Computed values

With r2SCAN + spin-orbit coupling, we obtain for C8H12O4 (P-1) an energy separation of the spin-split valence bands of 0.00 meV, a linear spin-splitting coefficient for holes of 0.00 eV Å, a conduction-band spin splitting Δc of 0.00 meV and a SOC-induced spin-splitting parameter α (conduction band) of 0.00 eV Å. With r2SCAN + spin-orbit coupling, we obtain for Re2MgBa2N6 (R-3m) an energy separation of the spin-split valence bands of 0.00 meV, a linear spin-splitting coefficient for holes of 0.00 eV Å, a conduction-band spin splitting Δc of 0.00 meV and a SOC-induced spin-splitting parameter α (conduction band) of 0.00 eV Å. Calculations on C15H16FeO2 (P21) with r2SCAN + spin-orbit coupling yield an energy separation of the spin-split valence bands of 7 meV, a conduction-band spin splitting Δc of 17 meV and a SOC-induced spin-splitting parameter α (conduction band) of 0.09 eV Å. With r2SCAN + spin-orbit coupling, we obtain for CdB5O7F3 (Cmc21) an energy separation of the spin-split valence bands of 0.00 meV and a conduction-band spin splitting Δc of 0.00 meV. With r2SCAN + spin-orbit coupling, we obtain for CePbRb2Se4 (P2/m) an energy separation of the spin-split valence bands of 0.00 meV, a linear spin-splitting coefficient for holes of 0.00 eV Å, a conduction-band spin splitting Δc of 0.00 meV and a SOC-induced spin-splitting parameter α (conduction band) of 0.00 eV Å. With r2SCAN + spin-orbit coupling, we obtain for Cs2In4O7 (P-31m) an energy separation of the spin-split valence bands of 0.00 meV, a linear spin-splitting coefficient for holes of 0.00 eV Å, a conduction-band spin splitting Δc of 0.00 meV and a SOC-induced spin-splitting parameter α (conduction band) of 0.00 eV Å. With r2SCAN + spin-orbit coupling, we obtain for C14H18Cl2N2O2 (P-1) an energy separation of the spin-split valence bands of 0.00 meV, a linear spin-splitting coefficient for holes of 0.00 eV Å, a conduction-band spin splitting Δc of 0.00 meV and a SOC-induced spin-splitting parameter α (conduction band) of 0.00 eV Å. Calculations on AlLiCl4 (P21/c) with r2SCAN + spin-orbit coupling yield an energy separation of the spin-split valence bands of 0.00 meV, a linear spin-splitting coefficient for holes of 0.00 eV Å, a conduction-band spin splitting Δc of 0.00 meV and a SOC-induced spin-splitting parameter α (conduction band) of 0.00 eV Å. With r2SCAN + spin-orbit coupling, we obtain for V2Ca4O9 (P-3c1) an energy separation of the spin-split valence bands of 0.00 meV, a linear spin-splitting coefficient for holes of 0.00 eV Å, a conduction-band spin splitting Δc of 0.00 meV and a SOC-induced spin-splitting parameter α (conduction band) of 0.00 eV Å. With r2SCAN + spin-orbit coupling, we obtain for La2SrSe4 (Fd-3m) an energy separation of the spin-split valence bands of 0.00 meV, a linear spin-splitting coefficient for holes of 0.00 eV Å, a conduction-band spin splitting Δc of 0.00 meV and a SOC-induced spin-splitting parameter α (conduction band) of 0.00 eV Å. With r2SCAN + spin-orbit coupling, we obtain for Cu6TaVTe8 (P-4m2) an energy separation of the spin-split valence bands of 0.00 meV and a conduction-band spin splitting Δc of 0.00 meV. With r2SCAN + spin-orbit coupling, we obtain for SnNa4O3 (Cc) an energy separation of the spin-split valence bands of 0.00 meV, a linear spin-splitting coefficient for holes of 0.07 eV Å and a conduction-band spin splitting Δc of 0.00 meV. With r2SCAN + spin-orbit coupling, we obtain for SrBaSbI (R3m) an energy separation of the spin-split valence bands of 0.00 meV, a conduction-band spin splitting Δc of 0.00 meV and a SOC-induced spin-splitting parameter α (conduction band) of 0.12 eV Å. With r2SCAN + spin-orbit coupling, we obtain for Be2MgSrH8 (P-3) an energy separation of the spin-split valence bands of 0.00 meV, a linear spin-splitting coefficient for holes of 0.00 eV Å, a conduction-band spin splitting Δc of 0.00 meV and a SOC-induced spin-splitting parameter α (conduction band) of 0.00 eV Å. With r2SCAN + spin-orbit coupling, we obtain for CsIF4 (I4/mcm) an energy separation of the spin-split valence bands of 0.00 meV, a linear spin-splitting coefficient for holes of 0.00 eV Å, a conduction-band spin splitting Δc of 0.00 meV and a SOC-induced spin-splitting parameter α (conduction band) of 0.00 eV Å. With r2SCAN + spin-orbit coupling, we obtain for Y2HfSe5 (Pnma) an energy separation of the spin-split valence bands of 0.00 meV, a linear spin-splitting coefficient for holes of 0.00 eV Å, a conduction-band spin splitting Δc of 0.00 meV and a SOC-induced spin-splitting parameter α (conduction band) of 0.00 eV Å. With r2SCAN + spin-orbit coupling, we obtain for Ca6N3I2Br (P-3m1) an energy separation of the spin-split valence bands of 0.00 meV, a linear spin-splitting coefficient for holes of 0.00 eV Å, a conduction-band spin splitting Δc of 0.00 meV and a SOC-induced spin-splitting parameter α (conduction band) of 0.00 eV Å. Calculations on C26H48N2O4 (P-1) with r2SCAN + spin-orbit coupling yield an energy separation of the spin-split valence bands of 0.00 meV, a linear spin-splitting coefficient for holes of 0.00 eV Å, a conduction-band spin splitting Δc of 0.00 meV and a SOC-induced spin-splitting parameter α (conduction band) of 0.00 eV Å. With r2SCAN + spin-orbit coupling, we obtain for VOF3 (Cmc21) an energy separation of the spin-split valence bands of 2 meV and a conduction-band spin splitting Δc of 27 meV. With r2SCAN + spin-orbit coupling, we obtain for Tl2KSeF (P21/m) an energy separation of the spin-split valence bands of 0.00 meV, a linear spin-splitting coefficient for holes of 0.00 eV Å, a conduction-band spin splitting Δc of 0.00 meV and a SOC-induced spin-splitting parameter α (conduction band) of 0.00 eV Å. With r2SCAN + spin-orbit coupling, we obtain for Ga2ZnTeS3 (P1) an energy separation of the spin-split valence bands of 3 meV, a linear spin-splitting coefficient for holes of 0.13 eV Å, a conduction-band spin splitting Δc of 3 meV and a SOC-induced spin-splitting parameter α (conduction band) of 0.27 eV Å. With r2SCAN + spin-orbit coupling, we obtain for Zn4KSb3O12 (R3) an energy separation of the spin-split valence bands of 7 meV and a conduction-band spin splitting Δc of 0.00 meV. Calculations on Al(SeH)Se (Pm) with r2SCAN + spin-orbit coupling yield an energy separation of the spin-split valence bands of 78 meV, a linear spin-splitting coefficient for holes of 0.47 eV Å, a conduction-band spin splitting Δc of 11 meV and a SOC-induced spin-splitting parameter α (conduction band) of 0.15 eV Å. Calculations on C13H13Br3O3 (P-1) with r2SCAN + spin-orbit coupling yield an energy separation of the spin-split valence bands of 0.00 meV, a linear spin-splitting coefficient for holes of 0.00 eV Å, a conduction-band spin splitting Δc of 0.00 meV and a SOC-induced spin-splitting parameter α (conduction band) of 0.00 eV Å.